Simulation summary

| Crystal | Symmetry | Functional | Remark | Energy relative to the composition-weighted average of Zr5Te4 and Zr5S4 in their I4/m forms [meV atom⁻¹] |
|---|---|---|---|---|
| monoclinic Zr5Te2S2 | C2/m | SCAN+rVV10 | doubtful: it includes the strain energy of another functional's geometry | -12.90 |